Simulation summary

We ran hybrid DFT (HSE06) on hexagonal BeTe [P6$_3$mc] and found that its heat of formation is -0.50 eV per atom.
We ran r2SCAN+rVV10 on hexagonal MoTa$_3$S$_8$ [P6$_3$/mmc] and found that its heat of formation is -1.15 eV per atom.
When hexagonal Al$_2$Mg$_3$N$_4$ [P6$_3$/mmc] is calculated with hybrid DFT (HSE06), the heat of formation is -1.04 eV per atom.
When Na4Cu2SbP [Amm2] is calculated with DFT (r2SCAN), the heat of formation is -0.42 eV per atom.
We ran r2SCAN+rVV10 on orthorhombic CuSc$_2$S [Cmcm] and found that its heat of formation is -1.21 eV per atom.
When orthorhombic InPt$_4$Sc [Amm2] is calculated with DFT (r2SCAN), the heat of formation is -0.89 eV per atom.
We ran r2SCANh on triclinic Ag$_{31}$N$_{16}$S$_8$O$_{16}$I [P1] and found that its heat of formation is -0.03 eV per atom.
When CsTaWN4 [P-3] is calculated with r2SCAN+rVV10, the heat of formation is -0.88 eV per atom.
When rhombohedral Th$_2$CF [R$\bar{3}$m] is calculated with r2SCAN+rVV10, the heat of formation is -1.62 eV per atom.
When monoclinic Nb$_3$Se$_8$I$_4$ [P2/m] is calculated with r2SCAN+rVV10, the heat of formation is -0.64 eV per atom.
When hexagonal Co$_3$GdB$_2$ [P6/mmm] is calculated with DFT (r2SCAN), the heat of formation is -0.37 eV per atom.
When tetragonal MnThSi [P4/nmm] is calculated with DFT (r2SCAN), the heat of formation is -0.56 eV per atom.